First-principles data

At the DD-r²SCANH with spin-orbit coupling level, SnCaSiO5 in C2/c shows a theoretical band gap of 7.10 eV. According to HSE (33% exact exchange) defect energies in mass action, zinc-doped AlSb containing 28 mol% GaSb, with a dopant concentration of 10^19.35 cm⁻³, after growth in 10^−1 bar of hydrogen at 700 °C and anion share 0.4 followed by annealing at 450 °C (remark: in holes, at the solubility limit) has a log10 of the doping limit per cm³ of 19.96. According to r²SCAN+rVV10, zircon-type ScVO4 in I41/amd has a density of 3.81 g/cm³, an energy above competing phases of -81 meV/atom and a cohesive energy of 6.61 eV/atom. In experiments on it, the density is 3600 kg/m³. According to HSE (33% exact exchange) defect energies in mass action, beryllium-doped GaAs containing 25 mol% AlAs, with a dopant concentration of 10^18.35 cm⁻³, after growth in 10^−1 bar of hydrogen at 400 °C and anion share 1 followed by annealing at 400 °C (remark: in holes, at the solubility limit) has a log10 of the doping limit per cm³ of 16.82. According to DFT (PBE), the (0 0 1) surface of WAs in P4/nmm has a work function of 4.69 eV. At the VASP (PBE) level, (111)-oriented silicon with a mixed monolayer (⅓ H, ⅔ SH) under an applied strain of +0.5% shows a grafting energy of -0.247 eV per site, an ionisation potential of 4.99 eV and an electron affinity of 4.45 eV. According to r2SCAN meta-GGA, the (1 0 1) surface of PtRhGe in Pnma has a surface energy of 1.55 J/m2. At the r2SCAN meta-GGA level, OsNiDySi2 in I-4m2 shows an energy of formation of -0.83 eV/atom.